Cu(SCN)2 (P-1), (100) surface, ending in S over C by r²SCAN+rVV10 => tensile surface stress averaged over directions 0.1 N/m
YAgBi2 (P4/nmm), (101) surface, ending in Bi over AgBi by r²SCAN+rVV10 => tensile surface stress averaged over directions 1.5 N/m
CdZn4Se4S (Imm2), (100) surface, ending in CdZn4Se4S over CdZn4Se4S by r²SCAN => tensile surface stress averaged over directions 0.3 N/m
(11-20)-oriented Cd4ZnO5 surface (R3m, #160), Cd4ZnO5 termination above Cd4ZnO5 by r²SCAN => tensile surface stress averaged over directions -0.2 N/m